First-principles data

crystal	case	functional	remark	result
one H2 molecule on free-standing monolayer 1H-WS2 with a vacancy of one W and three of its S neighbours (cut from the upper face)	-	r2SCAN+rVV10	r2SCAN+rVV10 missed its lab check on the few such cases measured; the defect has reconstructed, with an atom moved to another site; one such state, which may not be the lowest	dissociative adsorption energy E_ads,diss, referenced to the gas-phase molecule -0.38 eV
one H2O molecule on free-standing monolayer h-BN with a triangular 16-atom hole (ten B and six N) whose 12 rim atoms are replaced by O	the relaxed defect's two sides differ, and one is called the upper	rev-vdW-DF2 on r2SCAN+rVV10 geometries	r2SCAN+rVV10 missed its lab check on the few such cases measured; partly strain, at r2SCAN+rVV10's lattice constant; only a gas that has settled in a well meets a barrier	E_TS − E_sheet − E_gas for permeation -0.268 eV